Simulation summary

* amorphous In-Ga-Zn oxide (In:Ga:Zn = 1:4:1), O atom (bonded to 1 In and 2 Ga; 3.20 Å from the defect) at an O vacancy holding two H (charge 0; as two H on metals; the missing O was bonded to 3 Ga; nearest metals Ga at 2.1 Å, Ga at 2.3 Å, Ga at 2.9 Å, Zn at 3.0 Å and Ga at 3.2 Å): r2SCAN meta-GGA (remark: not checked against measurements; a learned potential made the glass; includes a lasting rearrangement of the glass; with the core hole its sign may differ) initial-state ΔBE(O 1s) vs. the O mean in the defect-free film 0.39 eV, initial-state O 1s core-level shift (CLS) from the same atom's binding energy in the pristine structure -0.04 eV
* reaction Hf(CH3)2Cp2* + H* → Hf(CH3)Cp2* + CH4* on Si-terminated HfSi(210) (axes b < c < a): RPBE//rev-vdW-DF2 (remark: the saddle is only one stage's, and another may be higher; DFT didn't follow the whole path) barrier height from the separately adsorbed reactants 1.51 eV
* NiSi (nickel monosilicide) in Pnma, dissolved Nb, element-rich limits at μi = μi(pure element) or where a vacancy formation energy reaches zero, other compounds neglected: PBEsol on r2SCAN geometries (remark: not checked against measurements; this route is in doubt) equilibrium interstitial diffusion activation energy Q in the Ni-rich limit, measured from its lowest-energy site 4.13 eV, equilibrium interstitial diffusion activation energy Q in the Si-rich limit, measured from its lowest-energy site 4.13 eV
* monolayer AgAlP2Se6 in the CuInP2S6 structure, dipole-up state, relaxation started from a polar geometry: r2SCAN+rVV10 (remark: not checked against measurements; it has no polar well) valence band maximum relative to the vacuum above (at M) -5.699 eV, E_CBM at Γ w.r.t. the vacuum above the top surface -3.818 eV
* amorphous GaZnO_x (Ga/Zn = 1/1), Ga atom (bonded to 4 O at 1.82 to 1.89 Å) (the lower in coupling of 2 such), quenched structure 7, no defects: r2SCAN meta-GGA (remark: such values missed their lab check; a learned potential made the glass) ⁷¹Ga C_Q -19.1 MHz, electric-field-gradient (EFG) asymmetry η 0.07
* gallium dangling bond back-bonded to three nitrogen atoms near the interface of SiO2 on polar Al0.25Ga0.75N faces, 0.6 Å into the Al0.25Ga0.75N from interface 1, the metal face, (0001), of Al0.25Ga0.75N against SiO2, total charge 0, reaction: among the atoms of Ga-H + HCl, a step that breaks Ga-O, Ga-H and Cl-H and forms Al-Cl and H-H: r2SCAN meta-GGA (remark: one path at one site in one model; an end point may not be fully relaxed; may include a change elsewhere in the stack; the path dips below its end; not checked against measurements) reaction energy, ΔE -1.23 eV
* hydroxylated m-ZrO2(001) with 7.5 bridging OH per nm², etch step HCl(g) → Cl (on 1 Zr) + H (on 1 O) (HCl splitting its H-Cl bond, starting over Zr and O), simulation cell of 1.07 nm²: RPBE//r2SCAN+rVV10 (remark: not checked against measurements) energy of the product state with respect to the non-interacting reactants -0.64 eV
* polar orthorhombic (Pca21) ZrO2 with Al on 6.25% of the cation sites and Ta on 6.25% of the cation sites, clamped to the polar phase's (001) plane at -2% biaxial strain, in its own lowest orientation, one quasi-random Zr28Al2Ta2O64 cell: r2SCAN+rVV10 average QTAIM atomic charge of Al 2.60 e, average QTAIM atomic charge of Zr 2.69 e, average QTAIM atomic charge of Ta 3.03 e, average QTAIM atomic charge of O -1.35 e
* OH-terminated SiO2(101) (α-cristobalite, single silanols, 4.9 OH nm⁻²), etch step (*O)3Si(CF3) + HCl(g) → (*O)3SiCl + CHF3(g) (HCl replacing CF3), simulation cell of 1.63 nm²: transition-state theory on r2SCAN+rVV10 (remark: this method missed its lab check on barriers) log10 of the rate constant in s⁻¹ for passage from the adsorbed state through the TS at 25 °C -31.4, log10 of the rate constant in s⁻¹ for passage from the adsorbed state through the TS at 250 °C -12.6, log10 of the rate constant in s⁻¹ for passage from the adsorbed state through the TS at 600 °C -2.6
* amorphous In-Ga-Zn oxide (In:Ga:Zn = 2:3:1), O atom (bonded to 2 Ga and 1 Zn; 3.21 Å from the defect) at an O vacancy holding two H (charge +2; as one H on metal and a hydroxyl; the missing O was bonded to 1 In, 2 Ga and 1 Zn; nearest metals Ga at 1.8 Å, Ga at 2.3 Å, In at 2.4 Å, Zn at 2.8 Å and Ga at 3.4 Å): r2SCAN meta-GGA (remark: not checked against measurements; a learned potential made the glass; without the cell's charged background, about 0.2 eV higher per unit of positive charge; with the core hole its sign may differ) initial-state ΔBE(O 1s) vs. the O mean in the defect-free film 0.26 eV, initial-state O 1s core-level shift (CLS) from the same atom's binding energy in the pristine structure 0.35 eV
* an intermediate of the gas-phase ligand exchange Ta(CH3O)5 + SiH2Cl2 → Ta(CH3O)4Cl + SiH2ClOCH3, singlet, with both the old and the new bonds: ωB97X-D3(BJ) entropy change from the isolated reactants at 298 K and 1 bar -191.7 J/(mol K), overall charge on the first reactant's atoms by Hirshfeld (stockholder) partitioning 0.14 e
* diamond cubic Si in Fd-3m, Ga on Si's site next to Te on Si's site, charge 0, spin 1/2, about C3v symmetry, nucleus: Si with 4 Si at 2.35 to 2.36 Å, 3.65 Å from the atom with the most spin, mean of 6 alike: HSE06 hybrid DFT (remark: the cell is far too small for this state; sensitive to the k-mesh) Voronoi atomic spin population ρ 0.011 electrons, integrated s spin density inside the atomic PAW sphere 0.001 electrons, d-orbital spin population in the atom's PAW sphere 0.001 electrons
* LiF(100), ligand transfer F* + TiBr4 → Br* + TiFBr3, which hands Br to a top Li atom (originally bonded to 5 F), 1.18 nm² cell: ωB97M-V//r2SCAN+rVV10 (remark: not checked against measurements) ΔE_ads before reaction (negative if bound) -0.49 eV, overall reaction energy, separated reactants to separated products 0.06 eV
* free-standing ZrO2 slab (parent phase: polar orthorhombic Pca21, orientation: (001), cation layers: 6), c-axis polar slab, 1×2 periodicity, 2 × (OH⁻ on the positive, H⁺ on the negative face), 1 Al_Zr and 1 F_O per 53 Å² cell, dopants in the top cation layer of the P+ surface: r2SCAN+rVV10 (remark: this method missed its lab check; includes a rearrangement of a face with the dopants in the middle) Al segregation energy with respect to the middle of the slab (negative values favor segregation) -1.051 eV per Al
* ZnInGaO4 (indium gallium zinc oxide) in R3m, Zn-site La, modeled as ordered, charge state q = +1: HSE06 (partly with r2SCAN force constants) + T-matrix (remark: not checked against measurements; the defect's scattering is probably a little low; a charged defect's resonance can depend on the cell's size; the real, disordered material conducts heat much less well) lowest resonant phonon-scattering frequency, sharp or broad, from the scattering phase shifts 1.9 THz
* IrF6 on the Al/Ir-terminated (110) surface of IrAl at an initial H coverage of 7.8 atoms nm⁻², in-plane cell area 1.02 nm²: r2SCAN+rVV10//rev-vdW-DF2 (remark: the same calculation in rev-vdW-DF2 missed its lab check on clean surfaces; the layer rearranges into a higher form than its reference, and a lower one may exist; an adsorbed state may be short-lived) E_ads (negative if bound) -4.53 eV